Computed values

Crystal & System & Method & Remark & Result \\
\hline
Co + Sr system (two neutral atoms in free space) & lowest state found, E(AB) − E(A) − E(B) & scalar-relativistic LDA & not checked against measurements & interaction energy (2 Å apart) -1.987 eV; interaction energy (2.2 Å apart) -2.241 eV \\
Cr + Y system (two neutral atoms in free space) & lowest state found, E(AB) − E(A) − E(B) & scalar-relativistic Hartree-Fock & not checked against measurements & interaction energy (0.6 Å apart) 893.5 eV; interaction energy (0.7 Å apart) 529.4 eV; interaction energy (0.8 Å apart) 313.2 eV; interaction energy (0.9 Å apart) 188.3 eV; interaction energy (1 Å apart) 118.7 eV; interaction energy (1.1 Å apart) 76.05 eV \\